Calculated properties

HSE06+D3 run on HfSnS4 in C2/c, #15, 2D form, layer count 1 finished: cleavage energy Ecl = 0.22 J m-2
r²SCAN+D3(BJ) run on Ta2Cr2O11 in R-3m, #166, 2D form, layer count 1 (remark: doubtful) finished: CBM effective mass = 0.81 mₑ
DFT-r2SCAN run on Co3Ni in Pmmn, #59 finished: average volume per atom = 10.6 A^3/atom
optB88-vdW run on CaMgCu in P21/c finished: density of states N(E) averaged over approximately EF ± 0.4 eV = 0.568 states/eV per atom